Calculated properties

Formula  Symmetry  System  Method  Remark  Highest-frequency Γ mode without LO–TO splitting [1/cm]
TiW3CN3  Amm2  -  MACE-MPA-0 (machine-learned potential)  without LO-TO splitting  593
hcp elemental iron  P63/mmc  -  DFT-PBEsol  without LO-TO splitting  341
CdGaAlSeS2Te  P1  -  DFT-PBEsol  without LO-TO splitting  428
In2S  Cmcm  -4.5% biaxial strain in the (001) plane  vdW-DF-C09  without LO-TO splitting  222
YCoSi  P4/nmm  -  SevenNet-0 (machine-learned potential)  without LO-TO splitting  349
MnSi2  P6222  -  DFT-PBEsol  without LO-TO splitting  470
ZrCu2Cd  Fm-3m  same cell size and shape as ZrCu2Ga  PET-OMAD-S (machine-learned potential)  without LO-TO splitting  233
In4GaAs3Sb2  R3m  +0.5% biaxial strain parallel to (11-20)  PET-OMAD-S (machine-learned potential)  without LO-TO splitting  215
AlB2-type chromium diboride  -  +0.75% biaxial strain parallel to (11-20)  MACE-MPA-0 (machine-learned potential)  without LO-TO splitting  913
Mn2CoGa  F-43m  +3.6% biaxial strain parallel to (001)  DFT-r2SCAN  without LO-TO splitting  279
Ti2Sn  I4/mmm  same cell size and shape as Hf2Sn  DFT-r2SCAN  without LO-TO splitting  207
ZrWSe2Te2  P-6m2  -  rVV10  without LO-TO splitting  271